Computed values

With GGA-PBEsol, we obtain for cubic BAs (biaxially strained by -1.6% in the (001) plane) an energy difference ΔE with respect to the unstrained lattice of 7.495 meV per atom and an avg. in-plane stress (+ = tension) of -5.319 GPa. With LDA, we obtain for NaCl-type NaI (+2.4% (001) biaxial strain, out-of-plane dimension fixed) an energy difference ΔE with respect to the unstrained lattice of 5.623 meV per atom and an avg. in-plane stress (+ = tension) of 1.135 GPa.